Simulation summary

DFT-PBEsol run on BeCu4O6 (space group R-3m) (remark: doubtful) finished: DOS within ~0.4 eV of EF = 0.478 states/eV per atom, largest local magnetic moment (spin contribution) = 0.479 μB
DFT (r2SCAN) run on thiospinel CuTi2S4 (space group Fd-3m), biaxially strained by -1% in the (001) plane (remark: doubtful) finished: DOS within ~0.4 eV of EF = 0.451 states/eV per atom
DFT (r2SCAN) run on Nb3VO8 (space group Cmmm), -3% uniaxial strain along [010], other dimensions held (remark: not the ground state) finished: DOS within ~0.4 eV of EF = 0.286 states/eV per atom, degree of spin polarisation around EF = 60.28 %, E(ε) − E(0) = 16.27 meV atom⁻¹, uniaxial stress (tension positive) = -15.73 GPa
DFT-PBEsol run on Pb5Ge2Si5 (space group Pmm2) finished: DOS within ~0.4 eV of EF = 0.189 states/eV per atom
r2SCAN+rVV10 run on Mo3AlC2 MAX phase, biaxially strained by -1.2% in the (0001) plane finished: DOS within ~0.4 eV of EF = 0.725 states/eV per atom
RPBE run on HfZrC2 (space group P4/mmm) finished: DOS within ~0.4 eV of EF = 0.150 states/eV per atom
rev-vdW-DF2 run on CdSe (space group Fm-3m) (remark: doubtful) finished: DOS within ~0.4 eV of EF = 0.192 states/eV per atom
DFT-PBE run on TaNb3Se8 (space group P2/m), +1.5% uniaxial strain along [100] finished: DOS within ~0.4 eV of EF = 0.638 states/eV per atom
DFT-PBEsol run on Mo3ZrS8 (space group P-6m2) finished: DOS within ~0.4 eV of EF = 0.140 states/eV per atom
PBE+D3(BJ) run on NbW2MoSe8 (space group Pmm2), -3.6% uniaxial deformation along [001] (remark: doubtful: the average over energy may be far from the value at the Fermi level itself, and can even change the other way) finished: DOS within ~0.4 eV of EF = 0.281 states/eV per atom
DFT (r2SCAN) run on SnSi11 (space group C222), under an applied pressure of 6 GPa finished: DOS within ~0.4 eV of EF = 0.331 states/eV per atom
vdW-DF run on TaNb5Mo6Al4 (space group C2) (remark: doubtful) finished: DOS within ~0.4 eV of EF = 0.857 states/eV per atom
DFT-PBE run on BaZrNi10 (space group P6/mmm), +1% biaxial strain in the (0001) plane finished: DOS within ~0.4 eV of EF = 1.195 states/eV per atom, degree of spin polarisation around EF = -36.29 %, largest local magnetic moment (spin contribution) = 0.417 μB, E(ε) − E(0) = 1.806 meV atom⁻¹, average in-plane normal stress (+ tensile, − compressive) = 2.272 GPa
PBE+D3(BJ) run on IrCuAs2I2 (space group P21/c), under an applied pressure of 8 GPa finished: DOS within ~0.4 eV of EF = 0.432 states/eV per atom
r2SCAN+rVV10 run on zeta-FeZn13, (001) plane strained biaxially by +1.5%, remaining dimensions unchanged finished: DOS within ~0.4 eV of EF = 0.290 states/eV per atom
DFT-PBE run on Ti3Pd4NiSi8 (space group Pm) finished: DOS within ~0.4 eV of EF = 0.434 states/eV per atom